Simulation summary

- rhombohedral double perovskite BiBa2SbO6(11-20) surface, outermost layer half a plane of O, subsurface O, from the bulk band edges: DFT (r2SCAN) conduction band minimum below the vacuum level 2.83 eV
- gallium mononitride, defect pair of the fluorine interstitial and a beryllium atom occupying a gallium lattice site: hybrid DFT (HSE06) (remark: Be_Ga–F_i(+1) can rearrange into a lower defect; Be_Ga–F_i can rearrange into a lower defect; shallow levels aren't counted) highest stable charge state q_max 1 e
- RuAg2TlBr8 (#10): r²SCAN+rVV10 magnitude of ms(Ru) with SOC 0.46 μB
- VMg3O4(241) surface (#65), outermost layer VMg3O4, subsurface VMg3O4, from the bulk band edges: r²SCAN+U conduction band minimum below the vacuum level 1.28 eV
- anatase titanium(IV) oxide, defect pair of a vacancy on the titanium sublattice and a fluorine atom occupying an oxygen lattice site: hybrid DFT (HSE06) (remark: the host may rearrange around F_O–v_Ti(+2); the host may rearrange around v_Ti(0)) Eb for F_{O} (q = +1) + V_{Ti} (q = 0) + h⁺ -> (F_{O}-V_{Ti}) (q = +2) (positive means attraction) 0.80 eV
- NbTiO4 (#8): DFT (r2SCAN) dNN(Nb–O) 1.89 Å, dNN(Ti–O) 1.91 Å
- Y3As2P(10-12) surface (#164), outermost layer Y3As2P, subsurface Y3As2P: DFT (r2SCAN) Δz of surface Y (positive away from the slab center) -0.10 Å, Δz of surface As (positive away from the slab center) 0.08 Å, Δz of surface P (positive away from the slab center) -0.01 Å
- ZrMg4N4 (#2): r²SCAN with HSE06 band edges p-type Fermi-level pinning energy relative to the valence band maximum 1.16 eV, n-type Fermi-level limit below the conduction band edge -0.40 eV
- ZnYPO (#166), holmium atom occupying an yttrium lattice site, in the growth that favours it most: r²SCAN with HSE06 band edges defect formation energy at mid-gap 0.08 eV
- Zr3Ta3N (Fd-3m), (100) surface, ending in half a plane of Ta2N2 over 2 Ta: DFT (r2SCAN) work function 3.48 eV
- BaB2Se6 (#64), bromine atom occupying a selenium lattice site, site 8f at 0 0.1 0.36, in the growth that favours it most: r²SCAN with HSE06 band edges (remark: further charges may be stable) defect formation energy at mid-gap 1.47 eV
- Tb3Mn3Ga2Si (P-62m), (10-10) surface, ending in half a plane of Tb over Tb, Ga, Mn, TbMnSi and Mn and, on the other side, ending in half a plane of Tb over Ga, Mn, TbMnSi and Mn: DFT (r2SCAN) mean specific surface energy 1.60 J/m², average of the principal surface stresses (mean of both faces, tension positive) 1.3 N/m